1. K4ZnP2 (R-3m): B3LYP calculated band gap 2.12 eV